| Formula | System | Theory | Remark | Result |
|---|---|---|---|---|
| CHC adsorbed on Ru(0001) precovered with 11.8 O per nm² | 1.02 nm² cell | rev-vdW-DF2 | - | net atoms-in-molecules (AIM) charge of the adsorbate -0.41 e; adsorption-induced work function change -0.44 eV; highest harmonic vibrational frequency of the adsorbate 3165 1/cm |
| B3-type AlN with cation-site occupancies of 4.17% Ca and 4.17% Ti | fully relaxed, single Al44Ca2Ti2N48 SQS | r2SCAN+rVV10 | - | mean atomic charge of Al from Bader analysis 2.49 e; mean atomic charge of Ti from Bader analysis 2.03 e; mean atomic charge of Ca from Bader analysis 1.40 e; mean atomic charge of N from Bader analysis -2.42 e |
| gaseous tris(ethylcyclopentadienyl)yttrium (Y(EtCp)3) | C atom (bonded to H, 2 C and Y; C-C 1.41 to 1.42 Å, C-Y 2.65 Å; one of 6 alike), free gas-phase molecule | r2SCAN+rVV10 | - | bonded C–H distance 1.08 angstrom |
| Mo_i in CDO (SiCOH), CH3/Si = 2/3 | charge state +2, ground-state site in each structural model, averaged over models | r²SCAN | the glass is a bond-switching model | atoms-in-molecules (AIM) charge on Mo 1.48 e; net spin moment 4 μ_B |